First-principles data

crystal, symmetry, system, method, remark, result
TaAsP(1 0 0) surface, C2/m, 8.0 Å film, PBEsol, -, workfunction 5.02 eV
GeSi2N4, Pm, "S-on-N substitution (site 2 of 8), 1 in 16", optB88-vdW, doubtful: it includes the strain energy of another functional's geometry, energy of substitution 3.25 eV
chalcopyrite ZnSiAs2(1 1 0) surface, -, 7.9 Å film, rSCAN, -, electron affinity 4.63 eV
NbTaSc2Sr4O12, I4/mmm, -, optB86b-vdW, doubtful: it includes the strain energy of another functional's geometry, formation energy from the elements -3.34 eV atom⁻¹